DFT results

Within r2SCAN meta-GGA, RbAu in Pm-3m, No. 221 (-4.5% biaxial strain parallel to (001), zero out-of-plane strain) is found to have a computed energy gap of 0.15 eV. Within DFT-LDA, SnSiO4 in P-6m2 is found to have a computed energy gap of 2.61 eV. Within DFT (PBEsol), SnGeN2 in I-42d (at 16 GPa) is found to have a computed energy gap of 0.00 eV. Within r2SCAN meta-GGA, ordered Ta0.25Nb0.75C in Pmm2, No. 25 ((100) in-plane biaxial strain of +3.6%) is found to have a computed energy gap of 0.00 eV. In3Al3PAs5 in P3m1 was studied in DFT (PBEsol), where its computed energy gap equals 0.59 eV. Within HSE06 hybrid DFT, PbZrTa2Se8 in Cm, No. 8 is found to have a computed energy gap of 0.58 eV. Within GLLB-SC, wurtzite SnC in P63mc, No. 186 ((0001) in-plane biaxial strain of -0.75%) is found to have a computed energy gap of 1.23 eV. Within optB88-vdW, CuF2 in Pbca is found to have a computed energy gap of 0.71 eV. Within DFT (PBE), Pb2CeWS6 in P4/mmm is found to have a computed energy gap of 0.00 eV. ScSnSe2I in I-4m2, No. 119 (+3% strain along [001], no Poisson relaxation) was studied in DFT (PBE), where its computed energy gap equals 0.77 eV. Within HSE06@PBE, BaPbZr2O6 in Pmm2 (+1.5% uniaxial strain along [001]) is found to have a computed energy gap of 4.96 eV. YScAlN3 in Imm2, No. 44 (uniaxially strained by +2.4% along [001]) was studied in DFT-LDA, where its computed energy gap equals 0.34 eV.